Simulation summary

When NbSe2IBr [P-1] is calculated with HSE12s, the electron effective mass is 1.23 m_e.
We ran N12 on Cu4Si2SeS5 [Cm] (remark: doubtful) and found that its electron effective mass is 0.60 m_e.
We ran r2SCAN meta-GGA on CuInSTe [Cc] and found that its electron effective mass is 0.07 m_e.
When YInSe3 [P21/m] is calculated with DFT (PBEsol), the electron effective mass is 0.22 m_e.
We ran mTASK on Bi3PS3 [P21/m] and found that its electron effective mass is 0.15 m_e.
We ran r2SCAN meta-GGA on LiSrP [Pnma] and found that its electron effective mass is 0.49 m_e.
We ran mBJ on Ga10AlInSb8As4 [P1] and found that its electron effective mass is 0.06 m_e.
When Al5As2Sb3 [Cm] is calculated with DFT (PBEsol) (remark: doubtful), the electron effective mass is 0.37 m_e.
When Pb3CdSeTe3 [Amm2] is calculated with r2SCAN meta-GGA (remark: doubtful: the gap is so narrow that the bands may be inverted), the electron effective mass is 0.20 m_e.
When K3RbNa2Ir2Br12 [Cm] is calculated with r2SCAN meta-GGA (remark: doubtful), the electron effective mass is 0.93 m_e.
When K2MgGeS4 [C2] is calculated with DFT (PBEsol) (remark: doubtful), the electron effective mass is 1.31 m_e.
We ran DFT (PBEsol) on Pb3Cd2S5 [C2/m] and found that its electron effective mass is 0.29 m_e.
We ran r2SCAN meta-GGA on Hf3ZrPt4Ga2Bi2 [C2] and found that its electron effective mass is 0.72 m_e.
We ran rev-vdW-DF2 on MoWO4F4 [C2/m] (remark: doubtful) and found that its electron effective mass is 0.90 m_e.
When a free-standing 2D crystal of MnS2O6F2 [P-3] (3 layers) is calculated with r2SCAN+D3(BJ) (remark: doubtful), the electron effective mass is 7.88 m_e.
When Mg4As3P5 [P1] is calculated with vdW-DF-cx, the electron effective mass is 0.48 m_e.
When BaTa2Se5S [Cm] is calculated with optB88-vdW (remark: doubtful), the electron effective mass is 0.80 m_e.
We ran r2SCAN meta-GGA on Cu2ZnCdGa2S6 [P1] and found that its electron effective mass is 0.16 m_e.
We ran r2SCAN+D3(BJ) on K2Rb2CdP2 [R3m] and found that its electron effective mass is 0.29 m_e.
We ran r2SCAN meta-GGA on LiBa2Sr2B3N6 [Fmmm] and found that its electron effective mass is 0.42 m_e.
When Sn2PtS6 [R-3] is calculated with DFT-LDA, the electron effective mass is 1.02 m_e.
When Ba2BiSb3O8 [Cm] is calculated with PBEsol+D3, the electron effective mass is 1.90 m_e.
When LiCrBr4 [P2/m] is calculated with TASK, the electron effective mass is 1.30 m_e.
We ran r2SCAN meta-GGA on Ti2Ni2InSb [I-42d] (remark: doubtful) and found that its electron effective mass is 0.76 m_e.